Simulation summary

[HSE] RbPb2CeBr8 [P2/m]: computed VBM–CBM gap = 3.85 eV
[r²SCAN] Mg₄CaSi₂ [P4₂/mnm]: average Bader charge of Ca = 1.40 e, average Bader charge of Si = -3.10 e
[r²SCAN] MgPtZn4 [P6/mmm]: bandwidth of hyperbolic dispersion = 0.00 eV, average interband dielectric loss factor ε″ over the 800–2500 nm band = 37
[r²SCAN] RhRb₄O₄ [I4/m]: mean Bader atomic volume of rubidium = 25.7 Å3, mean Bader atomic volume of rhodium = 20.0 Å3, mean Bader atomic volume of oxygen = 16.3 Å3
[r²SCAN] Cu₂KH₃P₂O₈F₂ [C2/m]: elastic shear modulus = 25.5 GPa, Young's modulus = 65.0 GPa, Poisson ratio = 0.27, density ρ = 3.32 g/cm^3, bulk modulus B = 44.6 GPa, A_U = 0.65
[r²SCAN+U shifted to the HSE06 gap] Ti₂(SO₄)₃ (titanium sesquisulfate) [P1̄]: refractive index at 589 nm in a direction 37° from the a axis = 1.68, n(589 nm) at 47° from c = 1.70, 589 nm refractive index along an indicatrix axis inclined at 17° to b = 1.71
[HSE] RaCo2(AsO4)2 [R-3]: computed VBM–CBM gap = 3.67 eV
[r²SCAN+rVV10] CsAgPaTe4 [P21/m]: N(E_F) with SOC = 0.33 per eV per atom